| Compound | Space group | Theory | Result |
|---|---|---|---|
| HfPbSi4N8 | P1 | SevenNet-l3i5 (machine-learned potential) | shear modulus (Hill average) 83.40 GPa; Young's modulus (Hill average) 211.3 GPa; highest zone-centre vibration of the computed cell 991.4 cm⁻¹; energy of mixing from PbSi2N4 and HfSi2N4 in the Cc structure 5.388 meV/atom |
| Sn2PtS4Se2 | P3m1 | PET-OMat-S+D3(BJ) (machine-learned potential) | shear modulus (Hill average) 25.59 GPa; Young's modulus (Hill average) 64.58 GPa; elastic constant C11 136.6 GPa; elastic constant C12 44.36 GPa; elastic constant C13 23.14 GPa; elastic constant C33 38.33 GPa |